Computed values

cleavage of chain-like *C6 into 2 *CCC on the Al-terminated (110) facet of Al<sub>3</sub>Ti, chain-C6: a chain of bare carbon atoms
functional: rev-vdW-DF2
remark: this method missed its lab check; the surface itself rearranges
energy barrier for the surface reaction from the adsorbed initial state: 0.27 eV

neutral Be atom interacting with a neutral Rh atom in vacuum, lowest electronic state found, positive when Rh carries the partial positive charge
functional: scalar-relativistic r2SCAN
μ(R = 0.9 Å): -2.07 D
μ(R = 1 Å): -0.41 D
μ(R = 1.1 Å): 0.59 D
μ(R = 1.2 Å): 0.86 D
μ(R = 1.3 Å): 1.07 D
μ(R = 1.4 Å): 1.14 D

N<sub>2</sub>H<sub>4</sub>* decomposition to 2 NH<sub>2</sub>* on the acetylacetonate-covered Ru(0001) surface (1.9 ligands/nm²), 1.59 nm² cell, acac: acetylacetonate
functional: optB88-vdW//rev-vdW-DF2
remark: the same calculation in rev-vdW-DF2 missed its lab check on clean surfaces' barriers; any barrier to entering the layer is left out
transition-state energy referenced to the vapour-phase reactant: -1.72 eV

solid Zr(C8H11)2Cl2 (C8H11 has SMILES Cc1c[c-](C)cc1C), molecular crystal, sp. gr. C2/c, Z(primitive) = 2
functional: rev-vdW-DF2
remark: this method missed its lab check on differences between like compounds; this functional's sublimation energies depend on the pseudopotentials
electronic energy change on sublimation (no vibrational terms): 138.2 kJ mol⁻¹
subl. enthalpy (298 K, ΔE<sub>static</sub> − 2RT approximation): 133.2 kJ mol⁻¹
cohesive energy of the crystal relative to unrelaxed molecules: 148.3 kJ mol⁻¹
intramolecular energy change on going from the crystal conformation to the relaxed gas-phase conformation: -10.1 kJ mol⁻¹

reaction MoCp2* → Mo(cyclo[CCHCHCHCH])(Cp)* + H* on Si-terminated Mo3Si(110)
functional: r2SCAN+rVV10//rev-vdW-DF2
remark: the same calculation in rev-vdW-DF2 missed its lab check
energy barrier for the surface reaction from the adsorbed initial state: 0.44 eV

amorphous In-Ga oxide (In:Ga = 3:1), O atom (neighbours In at 2.04 Å (which has 6 O), In at 2.10 Å (6 O), In at 2.11 Å (6 O)), defect-free, quenched sample 3, 1 eV broadening, energy scale calibrated to ZnO's measured peak
functional: LAK with a full core hole on r2SCAN geometries
remark: such values missed their lab check; a learned potential made the glass
O K-edge absorption threshold (taken at a cross-section of 0.25 Mb): 530.96 eV
E<sub>centroid</sub> (O K-edge XAS, 528–548 eV): 538.44 eV
O K-edge XAS peak position (1st of 2 peaks): 533.0 eV
O K-edge XAS peak position (peak 2 of 2): 538.3 eV

monoclinic HfO2 in P21/c, interstitial H next to interstitial H, net spin 1 μB at charge -1 and 0 μB at charge -2, in a metastable form at charge -1
functional: HSE06
remark: one charge is never the lowest (negative U); it has rearranged away from the named sites; the pair isn't bound at some charges; such values missed their lab check
energy released on relaxing charge state -1 from the equilibrium geometry of charge state -2 to its own: 1.53 eV
Huang–Rhys factor on the q = -1 potential energy surface, starting from the q = -2 structure: 46
effective phonon frequency ħΩ for charge state -1 in the -1/-2 configuration coordinate diagram: 30 meV
energy released on relaxing charge state -2 from the equilibrium geometry of charge state -1 to its own: 2.01 eV
Huang–Rhys factor on the q = -2 potential energy surface, starting from the q = -1 structure: 49
effective phonon frequency ħΩ for charge state -2 in the -1/-2 configuration coordinate diagram: 38 meV

wz-CoO(0001) with 5.7 bridging OH nm⁻², as a model of the native oxide on cobalt, reaction Ru(EtCp)2 → C14H17Ru* + H* (by C-H scission; Ru(EtCp)2 = bis(ethylcyclopentadienyl)ruthenium) at a full inhibitor layer of acetic acid (bound by AcOH + OH* → C2H3O2* + H2O; 5.7 per nm²), surface cell area 1.40 nm², p = 10 Pa
functional: transition-state theory on rev-vdW-DF2//r2SCAN+rVV10
remark: not checked against measurements; a higher saddle may lie on the way; this method nearly closes the oxide's gap; with estimated vibrations
Arrhenius activation energy of the reaction from the adsorbed state at 250 °C: 2.47 eV
log10[k(250 °C)/s⁻¹] for the adsorbed precursor state reacting: -10.7
log10 of the backward rate constant (s⁻¹) at 250 °C: 12.1
log10 of the site-normalised forward rate (s⁻¹) at 250 °C, reverse step neglected: -20.6

α-cristobalite SiO<sub>2</sub>(101) at a coverage of 4.9 NH<sub>2</sub> nm⁻², band of the Si-N stretch of NH2 bonded to Si (mixed with the motion of the slab's own bonds; rock of NH2 bonded to Si; 2 modes per cell) at the reacting site before the step N-H* + HfCl4 → N-HfCl3* + HCl, cell area 1.6 nm²
functional: PBEsol
remark: one of several forms of this termination
average interatomic distance in the bonds that stretch: 1.718 Å

initially clean β-Si<sub>3</sub>N<sub>4</sub>(10-10) surface after adsorption of 6.8 HCl molecules per nm², 1.32 nm² surface cell
functional: HSE06//r2SCAN+rVV10
remark: a rebuilt layer, which a real surface needn't reach
HOMO level of the slab's upper half relative to vacuum: -7.01 eV
vacuum-referenced CBM projected on the upper half of the slab: -1.41 eV

t-phase (P42/nmc) ZrO<sub>2</sub> containing 6.25 at.% Y on a cation basis and compensating V_O on 1.56% of the O sites, with Y successively filling adjacent cation planes parallel to (001) of the polar phase, fully relaxed Zr<sub>30</sub>Y<sub>2</sub>O<sub>63</sub> supercell
functional: r2SCAN+rVV10
average Bader charge per Y atom: 2.26 e
average Bader charge per Zr atom: 2.69 e
average Bader charge per O atom: -1.35 e

amorphous In-Ga-Zn-O (In:Ga:Zn = 3:1:1), O atom (bonded to 4 Zn; 3.09 Å from the defect) at an O vacancy holding two H (charge +2; as one H on metal and a hydroxyl; the missing O was bonded to 1 In and 3 Zn; nearest metals In at 2.0 Å, Zn at 2.1 Å, Zn at 2.3 Å, Zn at 2.8 Å and Zn at 3.1 Å)
functional: LAK on r2SCAN geometries
remark: such values missed their lab check; a learned potential made the glass; the sign means little, as η is near 1
¹⁷O quadrupole coupling constant (C_Q): 0.69 MHz

polar Pca2₁ phase of Hf<sub>0.5</sub>Zr<sub>0.5</sub>O<sub>2</sub> with 6.25 cat.% Sc and 3.12 cat.% W, mechanically free, single Zr<sub>15</sub>Hf<sub>14</sub>Sc<sub>2</sub>WO<sub>64</sub> SQS, monodomain, long axis as 1, polarization as 3, sign of P taken from the fluorite reference
functional: r2SCAN
remark: not checked against measurements
elastic stiffness C<sub>44</sub>: 89 GPa
elastic stiffness C<sub>55</sub>: 83 GPa
elastic stiffness C<sub>66</sub>: 123 GPa

gas-phase dissociative ionization e⁻ + Ge(dmamp) → Ge⁺ + dmamp + 2 e⁻, dmamp: 1-dimethylamino-2-methyl-2-propoxo
functional: PBE0-D3(BJ)//ωB97X-D3(BJ)
remark: not checked against measurements
thermochemical threshold at 0 K: 11.97 eV

gas-phase bond fission of NHCl yielding NH + Cl
functional: r2SCAN-D4//ωB97X-D3(BJ)
remark: not checked against measurements
dissociation energy at 0 K: 2.77 eV

BCl<sub>3</sub> adsorbed on Si(111)-(1×1)-H with monolayer H termination of the top Si atoms, 0.87 intact molecules per nm²
functional: rev-vdW-DF2//r2SCAN+rVV10
remark: not checked against measurements
adsorption energy (negative if bound): -0.26 eV

antipolar Pbca phase of Hf<sub>0.5</sub>Zr<sub>0.5</sub>O<sub>2</sub> with 3.12% of the cations replaced by Gd, another 3.12% by Sc and 1.56% of the O atoms removed for charge compensation, cell and ions relaxed to zero stress, single Hf<sub>15</sub>Zr<sub>15</sub>GdScO<sub>63</sub> SQS cell
functional: PBEsol
remark: not checked against measurements
shortest lattice parameter of the pseudocubic cell: 5.014 Å
intermediate pseudocubic lattice parameter: 5.080 Å
longest edge of the pseudocubic cell: 5.238 Å

interstitial H in a non-crystalline In-Ga-Zn mixed oxide (In:Ga:Zn = 3:2:1 by moles of metal), sample #4 (174 atoms), Fermi level at the CBM, relative to ½H<sub>2</sub>
functional: HSE06 (relaxed in HSE06)
remark: a learned potential made the glass; the activation energy is too high, to judge by measurements
E<sub>form</sub>,min + E<sub>mig</sub> (long-range), charge +1: 0.08 eV

CCl<sub>2</sub>I<sub>2</sub>⁺(g) dissociating from its rearranged geometry to CClI<sub>2</sub>(g) and Cl⁺(g)
functional: ωB97M-V//ωB97X-D3(BJ)
remark: not checked against measurements
ΔE of dissociation at 0 K: 6.63 eV

ZrSi in Cmcm, interstitial Si
functional: PBEsol + transition-state theory with r2SCAN vibrations
remark: the same calculation in r2SCAN missed its lab check on diffusion in compounds; a lower path may exist
log₁₀ of the defect's own diffusivity parallel to b (cm²/s, not multiplied by defect concentration) at 300 °C: -23.5

H<sub>2</sub>F<sub>3</sub>⁻-induced splitting of Si(OH)<sub>3</sub>-OSiH<sub>3</sub> (SiO<sub>2</sub> model cluster) at its Si–O bond under aqueous conditions, 3 additional explicit H₂O, etchant at 1 mol L⁻¹, associative reaction path
functional: ωB97M-V/C-PCM//B3LYP-D4
remark: this method missed its lab check; the change with temperature is unreliable
base-10 logarithm of the per-bond Eyring rate in s⁻¹ at 80 °C and an etchant concentration of 1 mol L⁻¹: 4.1

adjacent V_Mo–H_ad pair in a free-standing 2H-MoTe<sub>2</sub> monolayer
functional: rev-vdW-DF2
remark: the same atoms are lower as another defect; such values missed their lab check
(+/0) donor level above the valence band: 0.09 eV
(+/0) donor level below the conduction band: 1.01 eV
CTL (+1/0) w.r.t. vacuum: -4.99 eV
(0/-) acceptor level above the valence band: 0.68 eV
(0/-) acceptor level below the conduction band: 0.43 eV
CTL (0/-1) w.r.t. vacuum: -4.40 eV

gas-phase reaction Hf(NMe2)3(NC4H8) → Hf(NMe2)3 + NC4H8, NC4H8: pyrrolidino
functional: a collision-limit estimate on CCSD(T)//PBE0-D3(BJ)
remark: not checked against measurements
common logarithm of an upper bound on the high-pressure-limit rate constant in s⁻¹ at 200 °C: -24.1
common logarithm of an upper bound on the high-pressure-limit rate constant in s⁻¹ at 300 °C: -16.5
common logarithm of an upper bound on the high-pressure-limit rate constant in s⁻¹ at 400 °C: -11.1

gas-phase dissociation SiMe2(NMe2)2⁺ → SiMe2(NMe2)⁺ + NMe2
functional: ωB97M-V//ωB97X-D3(BJ)
remark: not checked against measurements
ΔE of dissociation at 0 K: 2.16 eV